Computed values

| crystal | symmetry | case | method | remark | result |
|---|---|---|---|---|---|
| Au₂La₆N | P2₁/c, No. 14 | 197Au Mössbauer spectrum | r2SCAN | - | QS(Au) 2.35 mm/s; principal component of the electric field gradient at the gold site 21.9 ×10²¹ V/m²; electric field gradient asymmetry η at the gold nucleus 0.26 |
| Cu₂LaSr | R3m, No. 160 | - | r²SCAN+rVV10 | - | magnitude of C_Q(La) 18.2 MHz; highest NQR transition frequency for La 3.89 MHz |
| SrLa3MgAlO8 | Amm2 | - | GW (G0W0 from r²SCAN) | - | calculated E_g 4.76 eV |
| Zr₃O₃N₂ | Cmcm, No. 63 | C dopant on a N site (C(N)), in the growth that favours it most | r²SCAN with HSE06 band edges | further charges may be stable | ΔE_f(q = +2) with the Fermi energy at the VBM 0.21 eV |
| W₂InCuO₈ | C2/c, No. 15 | Nb dopant on a W site (Nb(W)), in the growth that favours it most | r²SCAN with HSE06 band edges | - | defect formation energy with E_F halfway between the VBM and CBM -0.04 eV |
| ordered CdTe₀.₂Se₀.₈ | P3m1, No. 156 | - | HSE06 with spin–orbit coupling | - | thermoelectric power of the undoped crystal parallel to the c axis at 300 K -1092 μV K⁻¹; thermoelectric power of the undoped crystal parallel to the c axis at 600 K -598 μV K⁻¹; thermoelectric power of the undoped crystal parallel to the c axis at 900 K -430 μV K⁻¹ |
| SnCdCuAgSe₄ | I4̄, No. 82 | Gd dopant on a Cd site (Gd(Cd)) | r²SCAN+rVV10 with HSE06 band edges | 4f levels left out | trap level E_t − E_v (0/+) 0.61 eV; trap depth E_c − E_t (0/+) 0.01 eV |
| IrSrF₆ | R3̄, No. 148 | - | r2SCAN | - | magnitude of C_Q(Ir) 911 MHz; highest NQR transition frequency for Ir 455 MHz |